Simulation summary

Within r²SCAN, ordered Hg0.8Zn0.2Se [R3m, no. 160] is found to have a mean atomic volume of 28.1 A^3/atom.
Within HSE06, MgRh5 [P-62m, no. 189] ((0001) plane strained biaxially by -1%) is found to have an average DOS within approximately ±0.2 eV of the Fermi level of 0.590 states/eV per atom, a strain energy of 3.994 meV/atom and a mean biaxial stress (tension positive) of -4.688 GPa.
SrPtZn [P-6m2] was studied in HSE06 (remark: doubtful), where its Fermi velocity averaged over the Fermi surface equals 6.966 10⁵ m/s.
Within PBEsol, ScCo4Zn [F-43m, no. 216] (under uniaxial strain of +4.5% in the [111] direction) is found to have a mean atomic volume of 12.6 A^3/atom.
KLiO [F-43m] (on the lattice of LiAgO) was studied in PBEsol (remark: without LO-TO splitting), where its highest optical phonon frequency at Γ equals 450 1/cm.
Within PBEsol, Ca3AsClBr2 [P4/mmm, no. 123] is found to have a mean atomic volume of 27.9 A^3/atom.
Within PBEsol, NiCo2Cd3 [P4/mmm, no. 123] (constrained to the NiCo2Al3 lattice) (remark: without LO-TO splitting) is found to have a highest optical phonon frequency at Γ of 336 1/cm.
Within HSE12, Mg3ZnY2Si4 [Fmmm] is found to have a speed of sound (shear waves, polycrystal) of 3.557 km/s and an elastic-constant Debye temperature T_D of 437.9 K.
Within r²SCAN, Li2AlO2F [P-3m1, no. 164] is found to have a lattice constant a of 2.798 Å, a lattice constant c of 7.010 Å, a crystallographic density D_x of 3.209 g/cm³ and an avg. NN distance r_NN of 1.943 Å.
hexagonal Co3N was studied in r²SCAN, where its average DOS within approximately ±0.2 eV of the Fermi level equals 0.934 states/eV per atom, its DOS spin polarization near E_F equals -68.94 % and its maximum local spin moment equals 1.313 μB.
Within WC, Ba2Cu3S5 [Cmmm] is found to have an average DOS within approximately ±0.2 eV of the Fermi level of 0.353 states/eV per atom.
Zr2LiS4 [P2/m] was studied in HSE06, where its mean atomic volume equals 20.5 A^3/atom.